First-principles data

Rb2MgZnCl6 (space group R-3m)
functional: r2SCAN+rVV10
nearest neighbours (Zn–Cl): 2.43 Å
nearest neighbours (Mg–Cl): 2.48 Å
nearest neighbours (Rb–Cl): 3.50 Å

La2CeN3 (space group C2/c)
functional: DFT (r2SCAN)
nearest neighbours (Ce–N): 2.49 Å
nearest neighbours (La–N): 2.60 Å

LaRh3Al2 (space group P6/mmm)
functional: DFT (r2SCAN)
nearest neighbours (Rh–Al): 2.48 Å
nearest neighbours (La–Al): 3.29 Å

Ba2In2Bi2As (space group C2/m)
functional: r2SCAN+rVV10
nearest neighbours (In–As): 2.67 Å
nearest neighbours (In–Bi): 3.17 Å
nearest neighbours (Ba–As): 3.19 Å

YCuSe2 (space group P1)
functional: DFT (r2SCAN)
nearest neighbours (Cu–Se): 2.37 Å
nearest neighbours (Y–Se): 2.83 Å

BiCd2O2(PO4) (space group Cmc21)
functional: DFT (r2SCAN)
nearest neighbours (P–O): 1.54 Å
nearest neighbours (Bi–O): 2.19 Å
nearest neighbours (Cd–O): 2.21 Å

La3ScIn2 (space group Ibam)
functional: DFT (r2SCAN)
nearest neighbours (Sc–In): 3.15 Å
nearest neighbours (La–In): 3.30 Å

PaPuMoO6 (space group P-31c)
functional: r2SCAN+U
nearest neighbours (Mo–O): 2.12 Å
nearest neighbours (Pa–O): 2.19 Å
nearest neighbours (Pu–O): 2.28 Å

Rb3TaTeSe3 (space group R3m)
functional: r2SCAN+rVV10
nearest neighbours (Ta–Se): 2.39 Å
nearest neighbours (Ta–Te): 2.67 Å
nearest neighbours (Rb–Se): 3.44 Å

Ca2In8Bi (space group P4/mmm)
functional: DFT (r2SCAN)
nearest neighbours (In–Bi): 3.26 Å
nearest neighbours (Ca–In): 3.30 Å
nearest neighbours (In–In): 3.30 Å

Ag2CuPdBr6 (space group P1)
functional: r2SCAN+rVV10
nearest neighbours (Cu–Br): 2.38 Å
nearest neighbours (Pd–Br): 2.44 Å
nearest neighbours (Ag–Br): 2.66 Å

Y5InSe4 (space group I4/m)
functional: r2SCAN+rVV10
nearest neighbours (Y–Se): 2.89 Å
nearest neighbours (Y–In): 2.92 Å

Cs3GdSb2O6 (space group P-3m1)
functional: DFT (r2SCAN)
nearest neighbours (Sb–O): 1.94 Å
nearest neighbours (Gd–O): 2.33 Å
nearest neighbours (Cs–O): 3.15 Å

Mg2NiCu5 (space group P4/mmm)
functional: DFT (r2SCAN)
nearest neighbours (Mg–Cu): 2.60 Å
nearest neighbours (Ni–Cu): 2.60 Å

AcPt2Pb (space group Pmma)
functional: DFT (r2SCAN)
nearest neighbours (Pt–Pb): 2.73 Å
nearest neighbours (Pt–Pt): 2.88 Å
nearest neighbours (Ac–Pt): 3.04 Å

CrTeSe (space group P21/m)
functional: r2SCAN+rVV10
nearest neighbours (Cr–Se): 2.47 Å
nearest neighbours (Cr–Te): 2.71 Å

VMoB3 (space group Cmcm)
functional: DFT (r2SCAN)
nearest neighbours (B–B): 1.72 Å
nearest neighbours (Mo–B): 2.27 Å
nearest neighbours (V–B): 2.31 Å

antifluorite K2IrBr6
functional: r2SCAN+rVV10
nearest neighbours (Ir–Br): 2.47 Å
nearest neighbours (K–Br): 3.60 Å

NaMn2S4 (space group P2/m)
functional: DFT (r2SCAN)
nearest neighbours (Mn–S): 2.34 Å
nearest neighbours (Na–S): 2.87 Å

LiGa2NbO6 (space group C2/c)
functional: DFT (r2SCAN)
nearest neighbours (Ga–O): 1.82 Å
nearest neighbours (Nb–O): 1.92 Å
nearest neighbours (Li–O): 2.11 Å

FrVO(PO4) (space group P212121)
functional: r2SCAN+U
nearest neighbours (P–O): 1.52 Å
nearest neighbours (V–O): 1.60 Å
nearest neighbours (Fr–O): 3.12 Å

Co3IrSe8 (space group C2/m)
functional: r2SCAN+rVV10
nearest neighbours (Co–Se): 2.36 Å
nearest neighbours (Ir–Se): 2.45 Å

Ti5CoRh4 (space group P4/mmm)
functional: DFT (r2SCAN)
nearest neighbours (Ti–Co): 2.58 Å
nearest neighbours (Ti–Rh): 2.62 Å

Ag2CuCoO4 (space group P2/m)
functional: r2SCAN+U
nearest neighbours (Co–O): 1.90 Å
nearest neighbours (Cu–O): 1.98 Å
nearest neighbours (Ag–O): 2.08 Å

boyleite (ZnSO4·4H2O)
functional: r2SCAN+rVV10
nearest neighbours (H–O): 0.97 Å
nearest neighbours (S–O): 1.47 Å
nearest neighbours (Zn–O): 2.05 Å

CsNiFe2Cl8 (space group C2/m)
functional: r2SCAN+U+rVV10
nearest neighbours (Fe–Cl): 2.22 Å
nearest neighbours (Ni–Cl): 2.38 Å
nearest neighbours (Cs–Cl): 3.46 Å

Zr3Co2Si7 (space group P2/m)
functional: DFT (r2SCAN)
nearest neighbours (Co–Si): 2.16 Å
nearest neighbours (Si–Si): 2.34 Å
nearest neighbours (Zr–Si): 2.76 Å

FrNa5As2 (space group Immm)
functional: r2SCAN+rVV10
nearest neighbours (Na–As): 2.81 Å
nearest neighbours (Fr–Na): 3.93 Å

SrCa3N (space group P21/c)
functional: r2SCAN+rVV10
nearest neighbours (Ca–N): 2.37 Å
nearest neighbours (Sr–Ca): 3.87 Å

Na2CuP4O12 (space group C2/c)
functional: DFT (r2SCAN)
nearest neighbours (P–O): 1.48 Å
nearest neighbours (Cu–O): 1.94 Å
nearest neighbours (Na–O): 2.27 Å

Ba2AgAs (space group Fm-3m)
functional: r2SCAN+rVV10
nearest neighbours (Ba–Ag): 3.45 Å
nearest neighbours (Ba–As): 3.45 Å

Pt3CuAu2 (space group P-3m1)
functional: DFT (r2SCAN)
nearest neighbours (Pt–Cu): 2.61 Å
nearest neighbours (Au–Au): 2.79 Å
nearest neighbours (Pt–Pt): 2.79 Å